DFT results

Within r²SCAN+rVV10 shifted to the HSE06 gap, CsAgMnTe2 (Cmme) is found to have a refractive index n along [100] at λ = 589 nm of 2.67, an index of refraction along b at a wavelength of 589 nm of 2.57 and a refractive index along the c axis at 589 nm of 2.63.